DFT results

Task: estimate the r2SCAN result for Sn substituting for As (site 2 of 6) in In6AlAs6Sb in Cm (1 in 18).
Answer: lattice parameter along the a axis 7.487 Å, cell length b 4.323 Å, cell length c 25.08 Å, mean dopant-site bond length (CN = 4) 2.742 Å and change in average atomic volume 0.827 %

Q: What does LDA give for Al3NiPd2Zr3 in P-62m?
A: The DOS within ~0.4 eV of E_F is 0.558 states/eV per atom.

Task: estimate the BEEF-vdW result for In substituting for Sb in A15 V3Sb in Pm-3n (1 in 8).
Answer: DOS within ~0.4 eV of E_F 1.042 states/eV per atom

Task: estimate the WC result for TaNa3S4 in I-42m.
Answer: effective mass of electrons 1.07 mₑ

Q: What does r2SCAN give for a neutral N vacancy (V(N)) (next to 4 Ga) in Ga2InN2As in P3m1 (48-atom cell) (remark: doubtful)?
A: The net spin magnetization integrated over the cell is 0.042 μ_B and the highest spin magnetic moment among all atomic sites is 0.003 μ_B.

Task: estimate the r2SCAN result for a neutral Pt vacancy in SrZr2Pt2 in I4/mmm (25-atom cell).
Answer: DOS within ~0.4 eV of E_F 0.674 states/eV per atom

Q: What does LDA give for Al3CoMn2 in P4/mmm?
A: The DOS within ~0.4 eV of E_F is 0.524 states/eV per atom, the spin polarisation near the Fermi level is -29.38 % and the highest spin magnetic moment among all atomic sites is 2.473 μ_B.

Task: estimate the optB86b-vdW result for VP4 in C2/m.
Answer: DOS within ~0.2 eV of E_F 0.406 states/eV per atom